Computed values

[ωB97M-V/SMD//B3LYP-D4] first intermediate in the aqueous cleavage of the Ge-Ge bond of Ge(OH)3-GeH3 (a cluster model of germanium) by HF2⁻ with NH4⁺, 3 further explicit waters, etchant at 1 mol/L, its parts already together, associative path; at this point: adduct: WBI of the Ge–Ge bond to the leaving group = 0.90, intrinsic atomic orbital (IAO) charge on the Ge center = 1.36 e, IAO charge on the leaving Ge = 0.24 e, Wiberg bond index of the newly formed Ge–F bond = 0.32
[ωB97M-V/SMD//B3LYP-D4] first transition state in the aqueous cleavage of the Ge-Ge bond of Ge(SiH3)2(OH)-GeH3 (a cluster model of SiGe) by HF2⁻, 3 further explicit waters, etchant at 1 mol/L, direct path with no adduct; at this point: Ge-F forms and Ge-Ge breaks (remark: the vibrations don't confirm a saddle): WBI of the Ge–Ge bond to the leaving group = 0.13
[ωB97M-V/SMD//B3LYP-D4] intermediate in the aqueous cleavage of the Ge-Ge bond of GeH2(GeH3)-GeH3 (a cluster model of germanium) by F⁻, 1 further explicit water, etchant at 1 mol/L, direct path with no adduct; at this point: with the bond broken and a new group on the center: WBI of the Ge–Ge bond to the leaving group = 0.12, intrinsic atomic orbital (IAO) charge on the Ge center = 0.65 e, IAO charge on the leaving Ge = -0.33 e, Wiberg bond index of the newly formed Ge–F bond = 0.44
[ωB97M-V/SMD//B3LYP-D4] first intermediate in the aqueous cleavage of the Ge-Ge bond of Ge(OH)3-GeH3 (a cluster model of germanium) by acid hydrolysis with H3O⁺, 3 further explicit waters, etchant at 1 mol/L, associative path; at this point: adduct: WBI of the Ge–Ge bond to the leaving group = 0.91, intrinsic atomic orbital (IAO) charge on the Ge center = 1.31 e, IAO charge on the leaving Ge = 0.32 e
[ωB97M-V/SMD//B3LYP-D4] first transition state in the aqueous cleavage of the Ge-Ge bond of Ge(OH)F2-GeH3 (a cluster model of germanium) by HF, 3 further explicit waters, etchant at 1 mol/L, associative path; at this point: Ge-F forms and H transfer: WBI of the Ge–Ge bond to the leaving group = 0.90, intrinsic atomic orbital (IAO) charge on the Ge center = 1.42 e, IAO charge on the leaving Ge = 0.33 e, Wiberg bond order of the Ge–F bond being formed = 0.16